MgGaTlSe2Te2 in C2, +3% shear strain between [001] and [010] / r2SCAN meta-GGA / strain energy 1.680 meV per atom / tangential stress 0.579 GPa
InAlAsSb in Pmm2, -3.6% biaxial strain in the (100) plane / DFT (PBEsol) / strain energy 25.75 meV per atom / avg. in-plane stress (+ = tension) -3.960 GPa
CdHg5S4Te2 in P3m1, +2% uniaxial strain along [11-20] / r2SCAN meta-GGA / strain energy 1.254 meV per atom / applied uniaxial stress (σ > 0 for tension) 0.741 GPa
ordered Al0.8Ga0.2N in Immm, no. 71, -3.6% (001) biaxial strain / r2SCAN meta-GGA / strain energy 50.81 meV per atom / avg. in-plane stress (+ = tension) -28.32 GPa
ZrSn2S3Se3 in P3m1, -1% biaxial strain in the (0001) plane / DFT-LDA / strain energy 2.210 meV per atom / avg. in-plane stress (+ = tension) -1.518 GPa
indium gallium zinc oxide (InGaZnO4) in R3m, no. 160, -1% (10-10) biaxial strain / SOGGA11 / strain energy 1.844 meV per atom / avg. in-plane stress (+ = tension) -2.041 GPa
Ge3Si7 in Imm2, -0.5% uniaxial strain along [010] / DFT (PBEsol) / strain energy 0.246 meV per atom / applied uniaxial stress (σ > 0 for tension) -0.759 GPa
MgHg4STe4 in I-4m2, -1.5% biaxial strain in the (001) plane / DFT (PBEsol) / strain energy 1.820 meV per atom / avg. in-plane stress (+ = tension) -0.608 GPa
ordered Ge0.5Si2.5N4 in F-43m, no. 216, under uniaxial strain of -0.8% in the [111] direction / GFN1-xTB (tight binding) / strain energy 0.836 meV per atom / applied uniaxial stress (σ > 0 for tension) -3.650 GPa
wurtzite aluminium nitride in P63mc, no. 186, sheared by +2.25% between the [0001] and [11-20] axes / BEEF-vdW / strain energy 1.935 meV per atom / tangential stress 2.590 GPa
BaAu2SiTe3Se in P1, -0.8% uniaxial strain along [100] / r2SCAN meta-GGA / strain energy 0.152 meV per atom / applied uniaxial stress (σ > 0 for tension) -0.186 GPa
CaMn2P2 in P-3m1, no. 164, under uniaxial strain of +0.75% in the [0001] direction / SevenNet-l3i5 (machine-learned potential) / strain energy 0.274 meV per atom / applied uniaxial stress (σ > 0 for tension) 0.681 GPa
La2FeAlO6 in I4/m, no. 87, -1.5% (001) biaxial strain / DFT (PBEsol) (remark: not the ground state; doubtful: two programs disagree under PBEsol) / strain energy 5.177 meV per atom
ordered PbS0.2Se0.6Te0.2 in I4mm, no. 107, under uniaxial strain of -1.5% in the [001] direction / WC / strain energy 2.689 meV per atom / applied uniaxial stress (σ > 0 for tension) -2.067 GPa
wurtzite ZnTe in P63mc, +1.2% biaxial strain in the (0001) plane / DFT-LDA / strain energy 2.740 meV per atom / avg. in-plane stress (+ = tension) 1.368 GPa
ordered CdS0.25Se0.5Te0.25 in R3m, no. 160, ε_biax = +2% in the (10-10) plane, all other strains zero / r2SCAN meta-GGA / strain energy 7.965 meV per atom / avg. in-plane stress (+ = tension) 2.071 GPa
MgZrIrIn in F-43m, +3% uniaxial strain along [110], other dimensions held / r2SCAN meta-GGA / strain energy 11.32 meV per atom / applied uniaxial stress (σ > 0 for tension) 6.455 GPa
BiBr3 in C2/m, -0.5% biaxial strain in the (001) plane / rVV10 / strain energy 0.155 meV per atom / avg. in-plane stress (+ = tension) -0.142 GPa
CsTiO6I in P312, no. 149, -1% (0001) biaxial strain / DFT (PBEsol) / strain energy 2.236 meV per atom / avg. in-plane stress (+ = tension) -2.084 GPa
ordered Zn0.5Cd0.5At2 in P2221, no. 17, sheared by +1.8% between the [010] and [001] axes / r2SCAN+D3(BJ) / strain energy 0.454 meV per atom / tangential stress 0.192 GPa
Cu in Fm-3m, +2% uniaxial strain along [001], other dimensions held / MEAM (force field) / strain energy 2.492 meV per atom / applied uniaxial stress (σ > 0 for tension) 3.337 GPa
LiSeSbS in Pm, +3% shear strain between [001] and [010] / DFT (PBEsol) / strain energy 0.243 meV per atom / tangential stress 0.159 GPa
t-hafnium dioxide, +1.2% (100) biaxial strain / r2SCAN meta-GGA / strain energy 2.808 meV per atom / avg. in-plane stress (+ = tension) 3.272 GPa
beryllium selenide (BeSe) in P42/mnm, no. 136, under uniaxial strain of +1% in the [001] direction / SCAN / strain energy 0.794 meV per atom / applied uniaxial stress (σ > 0 for tension) 1.433 GPa